First-principles data

With r2SCAN+rVV10, we obtain for Cs2NbI2Br4 [I4/mmm] an effective mass of conduction electrons within the a–b plane of 2.5 m_0 and an electron effective mass m_e* along the c direction of 1.3 m_0. Calculations on Cs3La2PuSe6 [C2/m] with r2SCAN+rVV10 yield an effective mass of electrons along the crystallographic b axis of 12 m_0. With r2SCAN, we obtain for Sc₂PtS [#63] a g(E_F) of 0.51 per eV per atom. With GW (G₀W₀@r2SCAN), we obtain for ZnTiO₃ [#167] a calculated smallest valence-to-conduction band separation at the same k-point of 4.20 eV, a Z_VBM of 0.74, a CBM quasiparticle weight Z of 0.73, a calculated band gap with SOC of 4.14 eV and a calculated E_g^dir (with SOC) of 4.20 eV. In experiments on ZnTiO3 (R-3), the band gap is 3.1 eV.